Calculated properties

At the TASK level, an O vacancy near the a-HfO$_{2}$/monolayer-WSe$_{2}$ interface (within a-HfO$_{2}$, 5.2 Å beyond interface 1, first shell of 4 Hf) (remark: one site in one model; a metastable level in HSE06; a nearby site is lower; a lower state of another sort isn't counted; a lower structure may be missing; the same calculation in HSE06 missed its lab check) shows a thermodynamic charge transition level ε(+2/+1) relative to the valence band maximum of monolayer WSe$_{2}$ of 1.32 eV.

According to HSE06, a defect pair of Y substituting for La and Y substituting for La (Y$_{\mathrm{La}}$–Y$_{\mathrm{La}}$) in A-type La$_{2}$O$_{3}$ (charge +1, spin 1/2, about Cs symmetry, nucleus: La with 7 O at 2.35 to 2.74 Å, 4.76 Å from the atom with the most spin) (remark: the isotropic part lacks core polarization) has an isotropic part of the ¹³⁹La hyperfine tensor of 8.80 MHz and an anisotropic ¹³⁹La hyperfine coupling constant b (A∥ = a + 2b) of 4.61 MHz.

At the r2SCAN level, an O vacancy close to the o-HfO$_{2}$(100)/a-SiO$_{2}$ heterointerface (within a-SiO$_{2}$, 5.7 Å beyond interface 1, first shell of 2 Si) (remark: one site in one model; shallow levels aren't counted; includes a wider rearrangement of the stack) shows a stable charge state (E$_{F}$ at VBM of orthorhombic HfO$_{2}$) of 2 e and a stable charge state with the Fermi level at the CBM of orthorhombic HfO$_{2}$ of -2 e.

At the DD-PBE0 on HSE06 geometries level, Cd substituting for In (Cd$_{\mathrm{In}}$) in cubic In$_{2}$O$_{3}$ (charge 0, spin 1/2, on the In site with 6 O at a mean 2.19 Å, about C2 symmetry, nucleus: In with 6 O at 2.14 to 2.23 Å, 4.33 Å from the atom with the most spin, mean of 2 alike) (remark: the isotropic part lacks core polarization) shows a ¹¹⁵In isotropic hyperfine constant of -31.6 MHz and a b(¹¹⁵In) (A∥ = a + 2b) of -0.61 MHz.

At the r2SCAN level, Zn$_{2}$SnO$_{4}$ (P$_{4122}$) doped with 3.1×10^21 cm^-3 Ti on Zn sites (12.5% substitution) (neutral impurity under periodic boundary conditions, site surrounded by 6 O, cell held at the undoped r2SCAN lattice, without spin-orbit coupling) (remark: not checked against measurements; the valence band edge is ill-defined) shows a doping-induced valence-band-edge shift ΔE$_{v}$ for the lowest split component (minority spin) of -0.142 eV, a spectral weight of the lowest-energy component of the split valence band maximum in the minority-spin channel of 47 %, a doping-induced energy shift of the second-lowest VBM sublevel, minority spin of 0.047 eV and a spectral weight of the second-lowest VBM-derived level (minority spin) of 26 %.

At the r2SCAN ΔSCF on r2SCAN+rVV10 geometries level, a C atom (in C2H5; bonded to 3 H and C) of reacted GaEt3 (split into C4H10Ga (on Al and N) and C2H5 (on Al)) on clean AlN(10$\bar{1}$0) surface (areal coverage of 1.08 per square nanometer) (remark: not checked against measurements; other products may be lower) shows a carbon 1s core-electron binding energy shift (ΔCEBE) relative to the C site bonded to 3 H and one C in gaseous Ga(C2H5)3 of -1.00 eV, an initial-state part of the C 1s shift (relative to C bonded to 3 H and C in gaseous GaEt3) of 0.42 eV and a screening part of the C 1s XPS binding-energy shift relative to C bonded to 3 H and one C in gas-phase TEGa of -1.42 eV.

According to HSE06 ΔSCF on r2SCAN geometries, an O atom (of a hydroxyl; neighbours Ga at 1.87 Å (which has 5 O), Zn at 2.05 Å (4 O); H at 1.022 Å; 1.02 Å from the defect) at interstitial H (charge +1; as a hydroxyl; nearest metals Ga at 2.4 Å, Ga at 2.5 Å, Zn at 2.6 Å, Zn at 2.7 Å and Ga at 2.9 Å) in non-crystalline In–Ga–Zn oxide with [In]:[Ga]:[Zn] = 1:3:6 (remark: a learned potential made the glass; without the cell's charged background, about 0.2 eV higher per unit of positive charge) has an O 1s chemical shift in binding energy, referenced to the average of all O sites in the defect-free film of 1.24 eV.

According to ωB97X-D3(BJ), the gas-phase abstraction Si(CH3)3(N(CH3)2) + NH2 → Si(CH3)3(N(CH2)(CH3)) + NH3 has a r_N–H (new bond in product 2) of 1.01 Å, a N–H Mayer bond order in the second product (new bond) of 1.00 and a partial atomic charge of nitrogen in the second product (Hirshfeld method) of -0.33 e.